According to r²SCAN shifted to the HSE06 gap, Na2LiNpO4 (#10) has a threshold energy for direct absorption of 1 per micrometer of 3.37 eV, a calculated blueshift of the absorption onset from the bandgap of 0.04 eV, a threshold energy for direct absorption of 10 per micrometer of 3.37 eV, an absorption coefficient at 589 nm from direct transitions of 0.00 per μm and an ideal solar cell efficiency for a 0.5 μm thick absorber with direct absorption only of 1.8 %. According to DFT (r2SCAN), LaNi3Zn9 (C2/m) has an E_f of -0.26 eV/atom. At the r²SCAN+U+rVV10 level, Tl2CrBr4 (#139) shows a Tl-6s N(E_F) per eV per Tl atom of 0.002, a Tl-6p N(E_F) per eV per Tl atom of 0.010, a Cr-3d N(E_F) per eV per Cr atom of 0.47 and a Br-4p N(E_F) per eV per Br atom of 0.048. According to DFT (r2SCAN), BaHgBe2F8 (#12) has an abs(C_Q) for Be of 0.130 MHz and a highest NQR transition frequency for Be of 0.071 MHz. At the DFT (r2SCAN) level, YMg2Sn3 (#65) shows a σ_abs/V for a small spherical nanoparticle in water at λ = 400–700 nm of 14 μm²/μm³ and a σ_abs/V for a small spherical nanoparticle in water at λ = 700–1350 nm of 3.8 μm²/μm³. According to DFT (r2SCAN), LaFeNi4 (#187) has a density of states at the Fermi energy of 0.66 per eV per atom. At the r²SCAN shifted to the HSE06 gap level, CsTlCO3 (#12) shows a 589 nm refractive index along an indicatrix axis inclined at 16° to a of 1.73, a b-axis refractive index at 589 nm of 1.83 and a refractive index at 22° from [001] at a wavelength of 589 nm of 1.86. According to DFT (r2SCAN), LaTl2Sn (P4/mmm) has an average Bader volume of La of 23.9 Å³, an average Bader volume of Tl of 29.3 Å³ and an average Bader volume of Sn of 31.6 Å³. According to DFT (r2SCAN), Cs4KReO6 (#12) has an energy offset between the first and second valence bands of 0.01 eV. According to DFT (r2SCAN), LuNiC2 (Amm2) has a σ_abs/V for a small spherical nanoparticle in water at λ = 400–700 nm of 15 μm²/μm³ and a σ_abs/V for a small spherical nanoparticle in water at λ = 700–1350 nm of 7.4 μm²/μm³. At the DFT (r2SCAN) level, HfTi4Zn (#123) shows a mean atoms-in-molecules (AIM) charge on Hf of -0.38 e, a mean atoms-in-molecules (AIM) charge on Ti of 0.38 e and a mean atoms-in-molecules (AIM) charge on Zn of -1.14 e. According to DFT (r2SCAN), Mg2AgGa3 (#69) has a real relative permittivity (n² − k²) at 633 nm of -15 and an absorptive part ε_2 of the complex permittivity for 633 nm light of 37. According to DFT (r2SCAN), Na3Np2TiS6 (C2/m) has a mean atomic volume of 22.3 Å³ per atom. According to DFT (r2SCAN), K7Ta(SO4)6 (#148) has an n-type DOS effective mass of 28 m0, a conduction-band effective DOS at room temperature of 3.7e+21 cm^-3, an energy distance from the lowest conduction band to the next of 0.00 eV, a DOS effective mass m*_DOS (holes) of 34 m0, a 300 K effective density of valence-band states N_V of 4.9e+21 cm^-3 and an energy offset between the first and second valence bands of 0.00 eV. According to DFT (r2SCAN), Pt2CuGe4 (#166) has a spectral width of the hyperbolic regime of 0.00 eV and a mean ε2 over 800–2500 nm (interband only, no Drude term) of 47. According to DFT (r2SCAN), La6Si2ON (Fm-3m) has an unscreened plasma frequency of 4.48 eV, a square root of the mean-square Fermi velocity of 5.24 ×10⁵ m/s and a ρλ of 13.2 ×10⁻¹⁶ Ω m². At the r²SCAN + SOC level, K2Hf2S5 (#15) shows a spin splitting of the valence band of 0.00 meV, a valence-band spin-splitting coefficient α of 0.00 eV Å, a conduction-band spin splitting of 0.00 meV and a CB spin-splitting coefficient α of 0.00 eV Å. According to r²SCAN+rVV10, La3GeS6 (#36) has an n-type DOS effective mass of 2.6 m0, a conduction-band effective DOS at room temperature of 1e+20 cm^-3, an energy separation to the next conduction band of the same spin of 1.05 eV, a m_h* of 4.2 m0, a DOS effective mass m*_DOS (holes) of 6.9 m0 and a 300 K effective density of valence-band states N_V of 4.5e+20 cm^-3. At the DFT (r2SCAN) level, L12 ErAl3 shows an average Bader volume of Er of 16.2 Å³ and an average Bader volume of Al of 19.4 Å³. According to DFT (r2SCAN), α-AgF2 (Pbca) has a net magnetic moment μ of 0.00 μB/atom. According to DFT (r2SCAN), K2La4Cu4S9 (#12) has a calculated min. direct gap of 1.25 eV. According to DFT (r2SCAN), HfIr6Si4 (#187) has a ρλ along the worst axis of 25.2 ×10⁻¹⁶ Ω m². At the r²SCAN + SOC level, Sr3P2S8 (R-3c) shows a r2SCAN-calculated gap including spin-orbit effects of 3.18 eV. According to DFT (r2SCAN), Ta6Mo5Zn (#71) has a N(E_F) with SOC of 0.63 per eV per atom.